Calculated properties

PET-OMAD-S (machine-learned potential) gives ordered Cs0.5Rb0.5Mg0.5Cd0.5Sb (Pmm2) (1/1 SL) a bulk modulus of 19 GPa.
DFT (PBEsol) gives CuNiLaSi2 (P4/nmm) a calculated band gap of 0.00 eV.
HSEsol predicts that ordered Cs0.5K0.5BaSb (P-3m1) (1/1 SL) has a bulk modulus of 24 GPa.
r2SCAN meta-GGA gives Ru2P2SeS (P-1) (4 + 4 superlattice) a volume of 15.7 Å³/atom.
MACE-MPA-0 (machine-learned potential) gives AuCuAgI2Br2 (C2) (1/1 SL) a volume of 32.6 Å³/atom.
DFT (PBEsol) predicts that LaCN2Cl (P21/m) has an electron effective mass of 2.02 m_e.
DFT (PBEsol) gives Y2SnGe (C2/m) (2 + 2 superlattice) an elastic Debye temperature of 313.2 K.
r2SCAN meta-GGA predicts that Au5Pt (P4/mmm) has a density of states within about 0.4 eV of the Fermi level of 0.359 states/eV per atom.